Q: What does r²SCAN give for La3NiFeS7 (P63)?
A: The mean atoms-in-molecules (AIM) basin volume for La is 20.7 Å^3, the mean atoms-in-molecules (AIM) basin volume for Ni is 10.6 Å^3, the mean atoms-in-molecules (AIM) basin volume for Fe is 11.4 Å^3 and the mean atoms-in-molecules (AIM) basin volume for S is 26.5 Å^3.

Task: estimate the r²SCAN result for Sc2AgIn (Fm-3m) (remark: metallic, and in good metals electrons carry most of the heat).
Answer: ratio of bulk to shear moduli (K/G) 2.04, speed of longitudinal sound waves 4.70 km/s, transverse sound velocity 2.56 km/s, Debye velocity 2.86 km/s, Debye temperature TD 307 K and minimum lattice contribution to the thermal conductivity 0.71 W/(m K)

Task: estimate the r2SCAN+U result for FePaTcO6 (P-31c, No. 163).
Answer: total magnetic moment per atom 0.2 Bohr magnetons per atom

Q: What does HSE give for TlNiAu2O6 (C2/c, No. 15)?
A: The largest magnitude of the magnetisation integrated over one Ni-centred atomic sphere is 1.01 Bohr magnetons.

Q: What does r²SCAN give for V4W5Mo2 (C2/m)?
A: The shortest V–V distance is 2.61 angstrom, the nearest-neighbour V–W distance is 2.66 angstrom and the nearest-neighbour W–Mo distance is 2.67 angstrom.

Task: estimate the r²SCAN result for TaFe2Pt (I-4m2).
Answer: reflectivity (450 nm) 55 %, reflectivity (550 nm) 52 %, reflectivity (633 nm) 54 % and reflectivity (650 nm) 55 %

Q: What does r2SCAN+U give for RaLa2Mn2O7 (I4/mmm, No. 139)?
A: The nearest-neighbour Mn–O distance is 1.99 angstrom, the nearest-neighbour La–O distance is 2.34 angstrom and the nearest-neighbour Ra–O distance is 2.81 angstrom.

Task: estimate the r²SCAN result for HfZrTiNi2Pd2As4 (Pm).
Answer: nearest-neighbour Ni–As distance 2.33 angstrom, nearest-neighbour Pd–As distance 2.44 angstrom, nearest-neighbour Zr–As distance 2.60 angstrom, nearest-neighbour Ti–As distance 2.62 angstrom and nearest-neighbour Hf–As distance 2.69 angstrom

Q: What does r²SCAN give for Mg2Pt5ZnB2 (P4/mbm)?
A: The reflectivity (450 nm) is 53 %, the reflectivity (550 nm) is 54 %, the reflectivity (633 nm) is 55 % and the reflectivity (650 nm) is 56 %.

Q: What does r²SCAN give for the 119Sn Mössbauer spectrum of CaLa2Sn5 (Cmcm)?
A: The average Mössbauer isomer shift (IS) referenced to CaSnO3 or SnO2 is 2.17 mm/s.

Task: estimate the r2SCAN+rVV10 result for C14H17ClN2 (P-1).
Answer: Vzz at the Cl nucleus 3.13 ×10²¹ V/m², EFG asymmetry (Cl) 0.68, Cl quadrupolar coupling constant CQ (absolute value) 6.19 MHz and highest NQR transition frequency for Cl 3.33 MHz

Task: estimate the HSE result for Ag3ReCl2F6 (C2/m).
Answer: calculated energy gap 1.4 eV

Q: What does r2SCAN+U+rVV10 give for W2OF8 (P1, No. 1)?
A: The nearest-neighbour W–F distance is 1.83 angstrom and the nearest-neighbour W–O distance is 1.86 angstrom.

Q: What does r2SCAN+rVV10 give for C2HAg2ClN2S2 (P21/c, No. 14)?
A: The hole eff. mass (9° from a) is 1.9 m_0, the hole mass 9° off the ab-plane normal is 4.4 m_0 and the mh* (∥ b) is 4.9 m_0.

Task: estimate the r²SCAN result for LaPt2CuGa (I-4m2, No. 119).
Answer: formation energy -0.8 eV per atom

Q: What does r²SCAN give for Ti3Co2Ni (P4/mmm)?
A: The ε′(633 nm) is 9.7 and the ε2 at 633 nm is 14.